{"compound": "germanium (Ge)", "system": "substitutional Tc impurity, lowest formation energy configuration for each q", "method": "HSE06", "minimum principal component of the elastic dipole tensor for q = 0 (positive = expansive) [eV]": -0.5, "second-largest principal component of the elastic dipole tensor for charge state 0 (positive if the defect expands the lattice) [eV]": -0.5, "maximum eigenvalue of the elastic dipole tensor Pij for q = 0 (positive = expansive) [eV]": 0.3}
{"compound": "θ-aluminum oxide", "space_group": "C2/m", "system": "N interstitial, in the energetically most favorable arrangement on its migration route", "method": "HSE06", "remark": "a rival form or path lies close; not checked against measurements", "P_min (q = -3, EF at VBM), lowest principal value of the elastic dipole tensor Pij (P > 0 for expansion) [eV]": 9.8, "median eigenvalue of Pij for q = -3 and EF = Ev (positive = lattice expansion) [eV]": 26.3, "P_max(q = -3, EF = E_VBM), largest eigenvalue of the elastic dipole tensor (positive = expansion) [eV]": 28.2}
{"compound": "wurtzite GaN", "space_group": "P63mc", "system": "interstitial Mo, in the lowest form on its migration path", "method": "DD-r²SCAN", "remark": "the supercell may bias an open shell's anisotropy; not checked against measurements", "P_min (q = +3, EF at VBM), lowest principal value of the elastic dipole tensor Pij (P > 0 for expansion) [eV]": 16.1, "median eigenvalue of Pij for q = +3 and EF = Ev (positive = lattice expansion) [eV]": 28.0, "P_max(q = +3, EF = E_VBM), largest eigenvalue of the elastic dipole tensor (positive = expansion) [eV]": 29.3}
{"compound": "zinc blende boron nitride", "system": "B-site Be complexed with B-site Be, lowest formation energy configuration for each q", "method": "HSE06", "remark": "not checked against measurements", "P_min (q = -1, EF at VBM), lowest principal value of the elastic dipole tensor Pij (P > 0 for expansion) [eV]": 5.6, "median eigenvalue of Pij for q = -1 and EF = Ev (positive = lattice expansion) [eV]": 16.8, "P_max(q = -1, EF = E_VBM), largest eigenvalue of the elastic dipole tensor (positive = expansion) [eV]": 18.8}
{"compound": "ordered Hf0.5Zr0.5O2", "space_group": "Pc", "system": "O-site F complexed with Hf-site Sr, alloy with ordered site occupancies, energetically preferred defect structure taken separately for each charge", "method": "r2SCAN", "remark": "not checked against measurements", "P_min (q = -1, EF at VBM), lowest principal value of the elastic dipole tensor Pij (P > 0 for expansion) [eV]": 14.3, "median eigenvalue of Pij for q = -1 and EF = Ev (positive = lattice expansion) [eV]": 16.7, "P_max(q = -1, EF = E_VBM), largest eigenvalue of the elastic dipole tensor (positive = expansion) [eV]": 23.7}
{"compound": "polar orthorhombic hafnia", "space_group": "Pca2_1", "system": "Hf-site Al complexed with Hf-site Y, lowest formation energy configuration for each q", "method": "DD-r²SCAN", "remark": "not checked against measurements", "P_min (q = -2, EF at VBM), lowest principal value of the elastic dipole tensor Pij (P > 0 for expansion) [eV]": 0.6, "median eigenvalue of Pij for q = -2 and EF = Ev (positive = lattice expansion) [eV]": 4.2, "P_max(q = -2, EF = E_VBM), largest eigenvalue of the elastic dipole tensor (positive = expansion) [eV]": 17.1}
{"compound": "zinc blende boron arsenide", "system": "As-site Si complexed with a H interstitial, lowest formation energy configuration for each q", "method": "HSE06", "remark": "the pair may not be bound; not checked against measurements", "P_min (q = -2, EF at VBM), lowest principal value of the elastic dipole tensor Pij (P > 0 for expansion) [eV]": 1.8, "median eigenvalue of Pij for q = -2 and EF = Ev (positive = lattice expansion) [eV]": 2.1, "P_max(q = -2, EF = E_VBM), largest eigenvalue of the elastic dipole tensor (positive = expansion) [eV]": 8.9}
{"compound": "4H-silicon carbide", "system": "C-site S complexed with a vacant C site, lowest formation energy configuration for each q", "method": "r2SCAN", "remark": "not checked against measurements", "P_min (q = +2, EF at VBM), lowest principal value of the elastic dipole tensor Pij (P > 0 for expansion) [eV]": 4.3, "median eigenvalue of Pij for q = +2 and EF = Ev (positive = lattice expansion) [eV]": 7.5, "P_max(q = +2, EF = E_VBM), largest eigenvalue of the elastic dipole tensor (positive = expansion) [eV]": 23.5}
{"compound": "MgO", "space_group": "Fm-3m", "system": "B on Mg's site next to Ti on Mg's site, in its lowest form at each charge", "method": "r2SCAN", "remark": "the supercell may bias an open shell's anisotropy; not checked against measurements", "P_min (q = +2, EF at VBM), lowest principal value of the elastic dipole tensor Pij (P > 0 for expansion) [eV]": 3.2, "median eigenvalue of Pij for q = +2 and EF = Ev (positive = lattice expansion) [eV]": 4.4, "P_max(q = +2, EF = E_VBM), largest eigenvalue of the elastic dipole tensor (positive = expansion) [eV]": 10.3}
{"compound": "rutile germania", "space_group": "P4_2/mnm", "system": "Ge-site Al complexed with Ge-site Si, lowest formation energy configuration for each q", "method": "r2SCAN", "remark": "not checked against measurements", "P_min (q = -1, EF at VBM), lowest principal value of the elastic dipole tensor Pij (P > 0 for expansion) [eV]": -10.7, "median eigenvalue of Pij for q = -1 and EF = Ev (positive = lattice expansion) [eV]": -8.1, "P_max(q = -1, EF = E_VBM), largest eigenvalue of the elastic dipole tensor (positive = expansion) [eV]": -5.3}
{"compound": "aluminum nitride (AlN)", "system": "Al-site Ga complexed with a N interstitial, lowest formation energy configuration for each q", "method": "HSE06", "remark": "not checked against measurements", "P_min (q = +2, EF at VBM), lowest principal value of the elastic dipole tensor Pij (P > 0 for expansion) [eV]": 10.4, "median eigenvalue of Pij for q = +2 and EF = Ev (positive = lattice expansion) [eV]": 11.5, "P_max(q = +2, EF = E_VBM), largest eigenvalue of the elastic dipole tensor (positive = expansion) [eV]": 32.7}
{"compound": "cadmium telluride (CdTe)", "system": "Te-site As complexed with a vacant Cd site, lowest formation energy configuration for each q", "method": "DD-r²SCAN", "remark": "not checked against measurements", "P_min (q = -2, EF at VBM), lowest principal value of the elastic dipole tensor Pij (P > 0 for expansion) [eV]": -9.4, "median eigenvalue of Pij for q = -2 and EF = Ev (positive = lattice expansion) [eV]": -7.9, "P_max(q = -2, EF = E_VBM), largest eigenvalue of the elastic dipole tensor (positive = expansion) [eV]": -7.9}